First-principles data

BaCa₂Mg₉ (R3̄m, #166), Ti_Ca, 25% Ti; PBEsol+DMFT; largest local d moment surviving at long times in the paramagnet 1.670 Bohr magnetons; highest instantaneous on-site magnetic moment of the d electrons 2.155 Bohr magnetons
V2Ni10AsP (I4/mmm); PBEsol+DMFT; largest local d moment surviving at long times in the paramagnet 0.958 Bohr magnetons; highest instantaneous on-site magnetic moment of the d electrons 2.075 Bohr magnetons; m*/m_band 1.707
RuWO₅ (Pmma, #51), neutral Vac_O (next to 2 O, 1 Ru and 2 W), 28-atom cell; PBEsol+DMFT; largest local d moment surviving at long times in the paramagnet 1.127 Bohr magnetons; highest instantaneous on-site magnetic moment of the d electrons 1.897 Bohr magnetons
Sc₃CoCu₂ (P4/mmm, #123), (101) face, 9.0 Å film; PBEsol+DMFT; largest local d moment surviving at long times in the paramagnet 0.234 Bohr magnetons; highest instantaneous on-site magnetic moment of the d electrons 1.437 Bohr magnetons; m*/m_band 1.082
K2VBr6, (111) film, about 12 Å thick (on the ordered crystal's own axes), with Cs for the outermost K; PBEsol+DMFT; largest local d moment surviving at long times in the paramagnet 1.118 Bohr magnetons; highest instantaneous on-site magnetic moment of the d electrons 1.756 Bohr magnetons
L12 TaCo₃ (Pm3̄m, #221), Y_Ta, 1 in 8; PBEsol+DMFT; largest local d moment surviving at long times in the paramagnet 0.235 Bohr magnetons; highest instantaneous on-site magnetic moment of the d electrons 1.444 Bohr magnetons
PdCuAsO (P4/nmm); PBEsol+DMFT; largest local d moment surviving at long times in the paramagnet 0.389 Bohr magnetons; highest instantaneous on-site magnetic moment of the d electrons 0.861 Bohr magnetons; m*/m_band 1.759
MnRuBi2P2 (Pm); PBEsol+DMFT; largest local d moment surviving at long times in the paramagnet 2.954 Bohr magnetons; highest instantaneous on-site magnetic moment of the d electrons 3.220 Bohr magnetons
Mn₂Fe₃Al₃ (Immm, #71), (010) face, 3.9 Å film; PBEsol+DMFT; largest local d moment surviving at long times in the paramagnet 1.865 Bohr magnetons; highest instantaneous on-site magnetic moment of the d electrons 2.320 Bohr magnetons
Cs₂RuCl₆ (Fm3̄m, #225); PBEsol+DMFT; largest local d moment surviving at long times in the paramagnet 1.755 Bohr magnetons; highest instantaneous on-site magnetic moment of the d electrons 2.134 Bohr magnetons
Hf₆MnAsP (P6̄, #174); PBEsol+DMFT; largest local d moment surviving at long times in the paramagnet 0.550 Bohr magnetons; highest instantaneous on-site magnetic moment of the d electrons 1.982 Bohr magnetons; m*/m_band 1.156
NaBaNb₂O₆ (Cmmm, #65); PBEsol+DMFT; largest local d moment surviving at long times in the paramagnet 0.102 Bohr magnetons; highest instantaneous on-site magnetic moment of the d electrons 1.423 Bohr magnetons
Pd₄Ni₂Si₇Ge (Cm, #8); PBEsol+DMFT; largest local d moment surviving at long times in the paramagnet 0.035 Bohr magnetons; highest instantaneous on-site magnetic moment of the d electrons 0.969 Bohr magnetons; m*/m_band 1.038
Mn₄Co₂SnSi (P4̄m2, #115); PBEsol+DMFT; largest local d moment surviving at long times in the paramagnet 3.075 Bohr magnetons; highest instantaneous on-site magnetic moment of the d electrons 3.328 Bohr magnetons
V₅Mn₆Ge (Cmmm, #65); PBEsol+DMFT; largest local d moment surviving at long times in the paramagnet 0.449 Bohr magnetons; highest instantaneous on-site magnetic moment of the d electrons 2.086 Bohr magnetons; m*/m_band 1.556
Fe₄Pt₃Pd₂ (C2/m, #12), (001) face, 7.7 Å film; PBEsol+DMFT; largest local d moment surviving at long times in the paramagnet 2.992 Bohr magnetons; highest instantaneous on-site magnetic moment of the d electrons 3.103 Bohr magnetons
Pb₂CoTeO₆ (C2/m, #12); PBEsol+DMFT; largest local d moment surviving at long times in the paramagnet 2.874 Bohr magnetons; highest instantaneous on-site magnetic moment of the d electrons 2.899 Bohr magnetons
TaFe2Pt (I-4m2); PBEsol+DMFT; largest local d moment surviving at long times in the paramagnet 1.333 Bohr magnetons; highest instantaneous on-site magnetic moment of the d electrons 2.115 Bohr magnetons; m*/m_band 2.762
HoCr₆Ge₆ (P6/mmm, #191); PBEsol+DMFT; largest local d moment surviving at long times in the paramagnet 0.408 Bohr magnetons; highest instantaneous on-site magnetic moment of the d electrons 1.982 Bohr magnetons
MnAsSe (P2₁/c, #14), (001) face, 8.0 Å film; PBEsol+DMFT; largest local d moment surviving at long times in the paramagnet 2.832 Bohr magnetons; highest instantaneous on-site magnetic moment of the d electrons 3.145 Bohr magnetons
1T-PdSe2 (P-3m1); PBEsol+DMFT; largest local d moment surviving at long times in the paramagnet 0.030 Bohr magnetons; highest instantaneous on-site magnetic moment of the d electrons 0.952 Bohr magnetons; m*/m_band 1.034
MgZrCo₄ (F4̄3m, #216); PBEsol+DMFT; largest local d moment surviving at long times in the paramagnet 0.406 Bohr magnetons; highest instantaneous on-site magnetic moment of the d electrons 1.487 Bohr magnetons
IrNi₆Cu (P4/mmm, #123), Pt_Ni (next to 4 Ir and 8 Ni), 1 in 24; PBEsol+DMFT; largest local d moment surviving at long times in the paramagnet 0.350 Bohr magnetons; highest instantaneous on-site magnetic moment of the d electrons 1.051 Bohr magnetons
VFePt₂ (Pmmn, #59), (100) face, 6.4 Å film; PBEsol+DMFT; largest local d moment surviving at long times in the paramagnet 2.438 Bohr magnetons; highest instantaneous on-site magnetic moment of the d electrons 2.705 Bohr magnetons